Formula; Space group; System; Functional; Result; measured
Na2ScSbS4; P2/m, No. 10; -; r²SCAN; "D_calc 3.28 g/cm³; E_hull (compound itself excluded from the hull) 34 meV/atom"; -
Eu2Lu4Al5; I4/mmm; -; r²SCAN; "D_calc 7.20 g/cm³; E_hull (compound itself excluded from the hull) 36 meV/atom; cohesive energy per atom 3.96 eV atom⁻¹; density of states at the Fermi level 0.46 per eV per atom"; -
ordered Na0.5Li0.5CuO; Imm2, No. 44; -; r²SCAN; "D_calc 3.88 g/cm³; cohesive energy per atom 3.84 eV atom⁻¹"; -
BaCoGe2O6; I4/m, No. 87; -; r2SCAN+U; "D_calc 4.68 g/cm³; E_hull (compound itself excluded from the hull) 93 meV/atom"; -
ordered Na0.5Li0.5Cl; Pna2_1, No. 33; -; r²SCAN; "D_calc 1.72 g/cm³; cohesive energy per atom 3.34 eV atom⁻¹"; -
RbNiO2; C2/m, No. 12; -; r2SCAN+U; "D_calc 5.65 g/cm³; E_hull (compound itself excluded from the hull) 148 meV/atom"; -
BaLaScHfO6; F-43m, No. 216; -; r²SCAN; "D_calc 7.06 g/cm³; E_hull (compound itself excluded from the hull) 115 meV/atom; cohesive energy per atom 6.97 eV atom⁻¹"; -
Li3FeH7; P1, No. 1; -; r²SCAN; "D_calc 1.86 g/cm³; cohesive energy per atom 2.60 eV atom⁻¹"; -
TiRe2O6; C2/m, No. 12; -; r²SCAN; "D_calc 9.15 g/cm³; E_hull (compound itself excluded from the hull) 44 meV/atom; cohesive energy per atom 6.25 eV atom⁻¹"; -
Heusler Ru2TiGa; Fm-3m; -; r²SCAN; "D_calc 9.54 g/cm³; E_hull (compound itself excluded from the hull) -15 meV/atom; cohesive energy per atom 5.71 eV atom⁻¹; density of states at the Fermi level 0.79 per eV per atom"; -
Na3VO4; Pmn2_1, No. 31; treated as non-magnetic; r2SCAN+U; D_calc 2.60 g/cm³; Na3VO4 (cubic): density = 2.722 g/cm³
Fe2Co4GaAs; P4/mmm; -; r²SCAN; "D_calc 8.77 g/cm³; E_hull (compound itself excluded from the hull) 47 meV/atom; cohesive energy per atom 4.44 eV atom⁻¹; density of states at the Fermi level 0.16 per eV per atom"; -
Ti3Re3Si2B; P-62m, No. 189; -; r²SCAN; "D_calc 10.61 g/cm³; E_hull (compound itself excluded from the hull) 1 meV/atom; cohesive energy per atom 6.58 eV atom⁻¹; density of states at the Fermi level 0.53 per eV per atom"; -
C3O3N3Cl3; C2/c, No. 15; -; r2SCAN+D4; "D_calc 2.03 g/cm³; E_hull (compound itself excluded from the hull) 309 meV/atom"; -
Rb3Co2O5; Cm; -; r2SCAN+U; "D_calc 4.20 g/cm³; E_hull (compound itself excluded from the hull) 25 meV/atom"; -
Mn2F5; P-1, No. 2; -; GGA-PBE; "D_calc 3.52 g/cm³; cohesive energy per atom 4.35 eV atom⁻¹"; Mn2F5 (phase not stated): density = 3.93 g/cm³ (powder, X-ray density from the cell, X-ray diffraction)
RbBa2Nb3O10; P1; -; GGA-PBEsol; D_calc 5.77 g/cm³; -
MnTi3N4; Pm-3m, No. 221; -; r²SCAN; "D_calc 5.60 g/cm³; E_hull (compound itself excluded from the hull) -3 meV/atom; cohesive energy per atom 6.16 eV atom⁻¹; density of states at the Fermi level 0.38 per eV per atom"; -
ordered K0.5Na2.5Bi; R-3m, No. 166; -; r2SCAN+rVV10; "D_calc 4.17 g/cm³; E_hull (compound itself excluded from the hull) 7 meV/atom; cohesive energy per atom 1.97 eV atom⁻¹"; -
NaTlCl2; R-3m, No. 166; -; r2SCAN+rVV10; "D_calc 4.69 g/cm³; E_hull (compound itself excluded from the hull) 34 meV/atom; cohesive energy per atom 3.17 eV atom⁻¹"; -
LaVO4; P3_121, No. 152; -; r²SCAN; "D_calc 3.97 g/cm³; E_hull (compound itself excluded from the hull) 68 meV/atom; cohesive energy per atom 6.55 eV atom⁻¹"; -
TlGaTe2; I4/mcm, No. 140; -; r²SCAN; "D_calc 6.92 g/cm³; E_hull (compound itself excluded from the hull) -70 meV/atom; cohesive energy per atom 2.82 eV atom⁻¹"; -
AgNbF6; R-3, No. 148; -; r2SCAN+U; D_calc 4.06 g/cm³; -
Tl2NiPdF6; P4/mmm, No. 123; -; r2SCAN+U; "D_calc 7.71 g/cm³; E_hull (compound itself excluded from the hull) 8 meV/atom"; -